Calculated properties

## clean molybdenum (110) surface, ordered monolayer of the alkyne C8H6 (R-C≡CH → RCC* + ½ H2, R = phenyl), areal density 4.77 nm⁻², 2-molecule supercell
optB88-vdW on rev-vdW-DF2 geometries results
remark: not checked against measurements; noisy by about 0.05 eV
substrate workfunction (WF) before SAM deposition: 4.84 eV

## the reaction Al(N(CH3)2)3* + TiCpCl3* → Al(N(CH3)2)3Cl* + TiCpCl2* on Al-terminated γ-TiAl(110)
optB88-vdW//rev-vdW-DF2 results
remark: this method puts whole depositions too far uphill
surface reaction energy ΔE, each adsorbate in its own cell: -0.95 eV